Simulation summary

crystal & symmetry & system & theory & remark & result \\
\hline
baddeleyite (zirconium(IV) oxide) & - & pair made of a tantalum substitutional on zirconium and a chlorine substitutional on oxygen, charge -1, spin 1/2, on the O site with 3 Zr at a mean 2.09 Å, about C1 symmetry, nucleus: O with 3 Zr at 2.08 to 2.27 Å and 1 Ta at 2.16 Å, 2.16 Å from the atom with the most spin & HSE & this charge is never the stable one & ¹⁷O isotropic hyperfine coupling constant 0.31 MHz; A_dip(¹⁷O) (A∥ = A_iso + 2A_dip) -4.29 MHz; e²qQ/h for ¹⁷O -1.87 MHz; η_EFG 0.50; net unpaired spin inside the atomic Voronoi polyhedron 0.040 electrons; p-projected spin magnetization within the atom's PAW sphere 0.009 electrons \\
cubic diindium trioxide & - & pair made of a zinc substitutional on indium and an aluminum substitutional on indium, charge 0, spin 1/2, on the In site with 6 O at a mean 2.18 Å and the In site with 6 O at a mean 2.19 Å, about C1 symmetry, nucleus: O with 1 Al at 1.91 Å and 2 In at 2.21 to 2.23 Å, 2.61 Å from the atom with the most spin & HSE & a lower, rearranged state exists & ¹⁷O isotropic hyperfine coupling constant -18.2 MHz; A_dip(¹⁷O) (A∥ = A_iso + 2A_dip) -18.0 MHz; e²qQ/h for ¹⁷O -2.68 MHz; η_EFG 0.41; net unpaired spin inside the atomic Voronoi polyhedron 0.107 electrons; PAW-sphere s spin population of the atom 0.003 electrons \\
monoclinic HfO2 & P21/c & La on Hf's site next to W on Hf's site, charge 0, spin 1/2, about C1 symmetry, nucleus: O with 1 W at 1.94 Å and 2 Hf at 2.16 to 2.17 Å, 1.94 Å from the atom with the most spin & r2SCAN on HSE06 geometries & in a test radical the isotropic part was over 25% off the all-electron value & ¹⁷O isotropic hyperfine coupling constant -1.09 MHz; A_dip(¹⁷O) (A∥ = A_iso + 2A_dip) -5.47 MHz \\
hafnon (hafnium(IV) silicate) & - & pair made of a titanium substitutional on hafnium and a fluorine substitutional on oxygen, charge 0, spin 1/2, about Cs symmetry, nucleus: O with 1 Si at 1.62 Å, 1 Ti at 2.01 Å and 1 Hf at 2.21 Å, 2.01 Å from the atom with the most spin & DD-PBE0 on HSE06 geometries & - & ¹⁷O isotropic hyperfine coupling constant 6.05 MHz; A_dip(¹⁷O) (A∥ = A_iso + 2A_dip) -1.48 MHz; net unpaired spin inside the atomic Voronoi polyhedron 0.014 electrons \\
α-Al2O3 & R-3c & Ga on Al's site next to Mg on Al's site, charge +1, spin 1, about C1 symmetry, nucleus: O with 3 Al at 1.88 to 2.06 Å and 1 Mg at 2.34 Å, with the most spin & HSE & - & ¹⁷O isotropic hyperfine coupling constant -24.7 MHz; A_dip(¹⁷O) (A∥ = A_iso + 2A_dip) -57.1 MHz; e²qQ/h for ¹⁷O -12.4 MHz; η_EFG 0.21; net unpaired spin inside the atomic Voronoi polyhedron 0.733 electrons; PAW-sphere s spin population of the atom 0.012 electrons \\
alpha-quartz SiO2 & P3221 & Ge on Si's site next to Sn on Si's site, charge -1, spin 1/2, about C1 symmetry, nucleus: O with 1 Si at 1.59 Å and 1 Sn at 1.97 Å, 1.97 Å from the atom with the most spin & HSE & a lower, rearranged state exists & ¹⁷O isotropic hyperfine coupling constant -38.5 MHz; A_dip(¹⁷O) (A∥ = A_iso + 2A_dip) -5.71 MHz; e²qQ/h for ¹⁷O -4.64 MHz; η_EFG 0.50; net unpaired spin inside the atomic Voronoi polyhedron 0.035 electrons; PAW-sphere s spin population of the atom 0.004 electrons \\
α-quartz germanium(IV) oxide & - & pair made of an yttrium substitutional on germanium and a silicon substitutional on germanium, charge 0, spin 1/2, about C1 symmetry, nucleus: O with 1 Ge at 1.80 Å and 1 Y at 2.48 Å, with the most spin & r2SCAN on HSE06 geometries & a lower, rearranged state exists; in a test radical the isotropic part was over 25% off the all-electron value & ¹⁷O isotropic hyperfine coupling constant -94.9 MHz; A_dip(¹⁷O) (A∥ = A_iso + 2A_dip) -126 MHz \\
beta-gallium sesquioxide & C2/m, no. 12 & iridium substitutional on gallium, charge +1, spin 1/2, on the Ga site with 6 O at a mean 2.00 Å, about Cs symmetry, nucleus: O with 2 Ga at 1.88 Å and 1 Ir at 1.95 Å, 1.95 Å from the atom with the most spin & HSE & - & ¹⁷O isotropic hyperfine coupling constant -14.9 MHz; A_dip(¹⁷O) (A∥ = A_iso + 2A_dip) -22.1 MHz; e²qQ/h for ¹⁷O 5.22 MHz; η_EFG 0.73; net unpaired spin inside the atomic Voronoi polyhedron 0.129 electrons; PAW-sphere s spin population of the atom 0.003 electrons \\
zirconium(IV) silicate & I4₁/amd, no. 141 & pair made of an oxygen vacancy and an yttrium substitutional on zirconium, charge 0, spin 1/2, about Cs symmetry, nucleus: O with 1 Si at 1.61 Å and 2 Zr at 2.15 to 2.30 Å, 1.61 Å from the atom with the most spin, mean of 2 alike & r2SCAN on HSE06 geometries & this charge is never the stable one; in a test radical the isotropic part was over 25% off the all-electron value & ¹⁷O isotropic hyperfine coupling constant -33.6 MHz; A_dip(¹⁷O) (A∥ = A_iso + 2A_dip) -9.88 MHz \\
tetragonal rutile tin(IV) oxide & - & pair made of a zinc substitutional on tin and a nitrogen substitutional on oxygen, charge +2, spin 1/2, about C1 symmetry, nucleus: O with 1 N at 1.36 Å and 2 Sn at 2.21 to 2.26 Å, 1.36 Å from the atom with the most spin & PBEsol on HSE06 geometries & - & ¹⁷O isotropic hyperfine coupling constant -2.25 MHz; A_dip(¹⁷O) (A∥ = A_iso + 2A_dip) -14.2 MHz; e²qQ/h for ¹⁷O -11.3 MHz; net unpaired spin inside the atomic Voronoi polyhedron 0.086 electrons \\
bixbyite yttrium sesquioxide & - & pair made of a hafnium substitutional on yttrium and a calcium substitutional on yttrium, charge -1, spin 1/2, on the Y site with 6 O at a mean 2.28 Å and the Y site with 6 O at a mean 2.28 Å, about C1 symmetry, nucleus: O with 4 Y at 2.21 to 2.28 Å, 4.16 Å from the atom with the most spin & DD-PBE0 on HSE06 geometries & - & ¹⁷O isotropic hyperfine coupling constant -14.7 MHz; A_dip(¹⁷O) (A∥ = A_iso + 2A_dip) -3.33 MHz; e²qQ/h for ¹⁷O -0.86 MHz; net unpaired spin inside the atomic Voronoi polyhedron 0.064 electrons \\
tetragonal strontium titanium trioxide & I4/mcm, no. 140 & rhodium substitutional on titanium, charge 0, spin 1/2, about C1 symmetry, nucleus: O with 1 Rh at 1.93 Å, 1 Ti at 2.02 Å and 3 Sr at 2.65 to 2.75 Å, 1.93 Å from the atom with the most spin & HSE & some of the distortion may be the host's own & ¹⁷O isotropic hyperfine coupling constant -7.84 MHz; A_dip(¹⁷O) (A∥ = A_iso + 2A_dip) -17.6 MHz; e²qQ/h for ¹⁷O -5.49 MHz; η_EFG 0.59; net unpaired spin inside the atomic Voronoi polyhedron 0.104 electrons; PAW-sphere s spin population of the atom 0.002 electrons \\
hafnium zirconate & Pc, no. 7 & pair made of a fluorine substitutional on oxygen and an aluminum substitutional on hafnium, polar orthorhombic phase, Hf and Zr in alternate (001) planes, charge +1, spin 1/2, on the O site with 2 Hf and 1 Zr at a mean 2.11 Å, about C1 symmetry, nucleus: O with 2 Zr at 2.04 to 2.16 Å and 1 Hf at 2.05 Å, 2.7 Å from the atom with the most spin & PBEsol on HSE06 geometries & a lower, rearranged state exists & ¹⁷O isotropic hyperfine coupling constant -8.96 MHz; A_dip(¹⁷O) (A∥ = A_iso + 2A_dip) -10.3 MHz; e²qQ/h for ¹⁷O -1.75 MHz; net unpaired spin inside the atomic Voronoi polyhedron 0.064 electrons \\
magnesium monoxide & Fm-3m, no. 225 & pair made of a titanium substitutional on magnesium and a scandium substitutional on magnesium, charge 0, spin 3/2, about C2v symmetry, nucleus: O with 6 Mg at 2.08 to 2.11 Å, 4.7 Å from the atom with the most spin, mean of 2 alike & HSE & - & ¹⁷O isotropic hyperfine coupling constant -0.54 MHz; A_dip(¹⁷O) (A∥ = A_iso + 2A_dip) -0.12 MHz; e²qQ/h for ¹⁷O 0.45 MHz; η_EFG 0.13; net unpaired spin inside the atomic Voronoi polyhedron 0.001 electrons \\
B4 zinc monoxide & - & pair made of an oxygen vacancy and a sodium substitutional on zinc, charge 0, spin 1/2, about Cs symmetry, nucleus: O with 4 Zn at 1.93 to 2.01 Å, 3.24 Å from the atom with the most spin, mean of 2 alike & r2SCAN on HSE06 geometries & this charge is never the stable one; in a test radical the isotropic part was over 25% off the all-electron value & ¹⁷O isotropic hyperfine coupling constant -21.8 MHz; A_dip(¹⁷O) (A∥ = A_iso + 2A_dip) -4.82 MHz \\
hexagonal lanthanum sesquioxide & P-3m1, no. 164 & pair made of the oxygen self-interstitial and a zirconium substitutional on lanthanum, charge 0, spin 1/2, about Cs symmetry, nucleus: O with 1 O at 2.12 Å and 5 La at 2.42 to 2.99 Å, with the most spin & r2SCAN on HSE06 geometries & this charge is never the stable one; in a test radical the isotropic part was over 25% off the all-electron value & ¹⁷O isotropic hyperfine coupling constant -121 MHz; A_dip(¹⁷O) (A∥ = A_iso + 2A_dip) -73.9 MHz \\